First-principles data

Calculations on the reaction Ni(iPr-dad)2* → Ni(iPr-dad)* + iPr-dad* on Al/Ni-terminated NiAl(110) precovered with 21.9 Ni per nm² (1.64 nm² cell, iPr-dad: 1,4-diisopropyl-1,4-diazabutadiene) with r2SCAN+rVV10//rev-vdW-DF2 (remark: the same calculation in rev-vdW-DF2 missed its lab check on clean surfaces' barriers; the barrier may be far too high, as the path may not begin at the reactant's lowest pose; may include the slab's own magnetism; the program warned about an electronic state; DFT didn't follow the whole path; it binds differently on the clean surface; the clean surface's value is doubtful) yield an energy of the transition state less that on the clean surface, both relative to the gas of -1.48 eV. With r2SCAN+rVV10//rev-vdW-DF2, we obtain for SiH<sub>4</sub>(ads) → SiH<sub>3</sub>(ads) + H(ads) on Si-terminated PtSi(011), axes b < a < c, at an Pt precoverage of 17.7 nm⁻² (periodic surface cell of 1.58 square nanometres) (remark: the same calculation in rev-vdW-DF2 missed its lab check on clean surfaces' barriers; the saddle has no imaginary mode on a rigid slab; it binds differently on the clean surface) an energy of the transition state less that on the clean surface, both relative to the gas of -0.36 eV. With r2SCAN+rVV10//rev-vdW-DF2, we obtain for CH<sub>3</sub>CH(CH<sub>3</sub>)OH* → CH<sub>3</sub>CH(CH<sub>3</sub>)O* + H* on EtCp-precovered Mo(110) (2.3 EtCp/nm²) (periodic surface cell of 1.75 square nanometres) (remark: the same calculation in rev-vdW-DF2 missed its lab check on clean surfaces' barriers; the clean surface's cell may differ in width) an energy of the transition state less that on the clean surface, both relative to the gas of 0.43 eV. Calculations on the reaction Ni(Me-amd)2* + H* → Ni(Me-amd)* + HMe-amd* on Ni/Si-terminated NiSi(111) precovered with 2.6 H per nm² (1.54 nm² cell, HMe-amd: N,N'-dimethylacetamidine, Me-amd: N,N'-dimethylacetamidinate) with rev-vdW-DF2 (remark: this method missed its lab check on clean surfaces' barriers; the clean surface's cell may differ in width) yield an energy of the transition state less that on the clean surface, both relative to the gas of 0.23 eV.